First-principles data

bare RuAl(110) surface, surface Ru atom (bonded to 6 Al and 4 Ru, and to Cl of the adsorbate; 0.1 Å above the adsorbate-free surface's top heavy atom; one of 4 alike) beside intact adsorbed WCl6, adsorption density 1.00 nm⁻²; PBEsol ΔSCF on r²SCAN+rVV10 geometries (remark: its lab check passed, but had no case like this; at best metastable, as a reacted form is lower); core-level Ru 3d5/2 binding-energy shift (relative to the substrate's own line): -0.06 eV